Calculated properties

DFT-r2SCAN predicts that Mo1 Rh6 V3 (#11) has a formation energy of -0.36 eV per atom.
DFT-r2SCAN predicts that Pd3 Pt1 Y4 (#6) has a formation energy of -1.04 eV per atom.
DFT-r2SCAN predicts that Ca2 Ir1 O6 Sc1 (#12) has a formation energy of -2.62 eV per atom.
DFT-r2SCAN predicts that Cl1 Cu1 Dy1 O6 Te2 (#14) has a formation energy of -1.74 eV per atom.
DFT-r2SCAN gives Ga3 N3 O1 Zn1 (#1) a formation energy of -0.85 eV per atom.
r2SCAN+rVV10 gives C₁₂H₃₂S₂Si₄ (#2) a formation energy of -0.17 eV per atom.
DFT-r2SCAN predicts that Cr1 Cs2 H6 K1 (#225) has a formation energy of -0.30 eV per atom.
DFT-r2SCAN predicts that Ag5 Au7 (#12) has a formation energy of -0.07 eV per atom.
DFT-r2SCAN gives La8Cu2Zn (C2/m) a formation energy of -0.12 eV per atom.
DFT-r2SCAN predicts that FeNi5Pd12 (Cmmm) has a formation energy of -0.06 eV per atom.
r2SCAN+rVV10 predicts that C12H12N6O4 (P-1) has a formation energy of -0.13 eV per atom.
DFT-r2SCAN predicts that PdPtCuIn (I-4m2) has a formation energy of -0.45 eV per atom.
DFT-r2SCAN predicts that In12 La4 Mg1 (#229) has a formation energy of -0.56 eV per atom.
DFT-r2SCAN gives Bi1 O12 Pa3 Rb4 (#229) a formation energy of -2.84 eV per atom.
DFT-r2SCAN gives C1 Ge1 Ti1 V1 (#186) a formation energy of -0.71 eV per atom.
DFT-r2SCAN predicts that Ca1 In2 Ni2 (#129) has a formation energy of -0.24 eV per atom.
DFT-r2SCAN predicts that Al3 Ba1 Pt1 (#107) has a formation energy of -0.65 eV per atom.
DFT-r2SCAN gives Au5 Ga1 In2 (#1) a formation energy of -0.16 eV per atom.
r2SCAN+rVV10 predicts that Cs3 Ge1 Se3 (#12) has a formation energy of -1.21 eV per atom.
DFT-r2SCAN predicts that Al3 Nb12 Ta1 (#47) has a formation energy of -0.19 eV per atom.
DFT-r2SCAN gives Ga4 Ni5 Sr2 (#69) a formation energy of -0.38 eV per atom.
DFT-r2SCAN predicts that Bi2 Mg7 Sn2 (#65) has a formation energy of -0.23 eV per atom.
DFT-r2SCAN gives NbNiB3 (Cmcm) a formation energy of -0.54 eV per atom.
DFT-r2SCAN predicts that Ta2GaB (P63/mmc) has a formation energy of -0.55 eV per atom.
r2SCAN+rVV10 predicts that PbGe2I6 (R-3m) has a formation energy of -0.44 eV per atom.
DFT-r2SCAN gives Ta10Ge6B (P-31m) a formation energy of -0.48 eV per atom.
DFT-r2SCAN predicts that Au3 Cu1 Ga4 Sr2 (#115) has a formation energy of -0.56 eV per atom.
DFT-r2SCAN gives B1 Co3 (#82) a formation energy of -0.10 eV per atom.
r2SCAN+rVV10 predicts that Au1 Br8 Te1 (#2) has a formation energy of -0.27 eV per atom.
r2SCAN+U gives Cs2 Cu1 F6 Pb1 (#139) a formation energy of -2.55 eV per atom.
r2SCAN+rVV10 gives As1 Sb1 Sr3 (#59) a formation energy of -1.30 eV per atom.
DFT-r2SCAN predicts that Ga2 La5 Si1 (#140) has a formation energy of -0.58 eV per atom.